Simulation summary

At the hybrid DFT (HSE06) level, ZnPbMg2S4 (P3m1) (on the lattice of Mg2HgZnS4) shows an average nearest-neighbor distance of 2.407 Å and an average nearest-neighbor distance at the 4-coordinate Pb site of 2.758 Å.
According to DFT (r2SCAN), Sr2MgNbO6 (C2/m) (-1.5% biaxial strain in the (001) plane) has a length of lattice vector a of 9.646 Å, a b-axis lattice constant of 5.566 Å, a lattice parameter c of 5.683 Å, a mass density of 5.138 g cm⁻³, an average nearest-neighbor distance of 2.105 Å and a smallest first-neighbour distance of niobium of 1.968 Å.
At the SCAN level, PbGaKS4 (I-4) shows a cell volume per atom of 29.4 A^3/atom.
According to DFT (PBEsol), ZnCd4STeSe3 (C2) has a cell volume per atom of 27.2 A^3/atom.
According to DFT (r2SCAN), MgSrSi (Pnma) has a cell volume per atom of 25.3 A^3/atom.
At the HSE06+D3 level, Ge2H6O2S (Cmcm) (remark: doubtful: two programs disagree under rVV10) shows a cell volume per atom of 14.3 A^3/atom.
At the HISS level, TiAg2N2 (P-3m1) shows a density of states within about 0.2 eV of the Fermi energy of 0.182 states/eV per atom, a Voigt–Reuss–Hill shear modulus of 68.21 GPa, an aggregate Young's modulus Y (VRH) of 178.6 GPa, a C11 of 311.7 GPa, a C12 of 107.7 GPa and a C13 of 92.60 GPa.
At the TASK level, ZrHfZn2N4 (P2/m) shows a computed minimum direct energy gap of 2.702 eV.
According to SG4, BiAg3Se4 (P-43m) has a density of states within about 0.2 eV of the Fermi energy of 0.592 states/eV per atom, a Voigt–Reuss–Hill shear modulus of 7.79 GPa, an aggregate Young's modulus Y (VRH) of 22.28 GPa, a C11 of 59.28 GPa, a C12 of 50.83 GPa and a C44 of 11.72 GPa.
According to DFT (r2SCAN), FeTlSe2 (C2/m) (-2% uniaxial strain along [010]) (remark: not the ground state; doubtful) has a maximum distance from Tl to its first-shell neighbors of 3.426 Å and a ⟨ε⊥⟩ of 0.655 %.
According to MACE-MPA-0 (machine-learned potential), Au2Fe3 (P4/mmm) has a heat of formation of 0.17 eV atom⁻¹.
At the DFT (PBEsol) level, Sr2UCdO6 (Fm-3m) shows a cell volume per atom of 15.3 A^3/atom.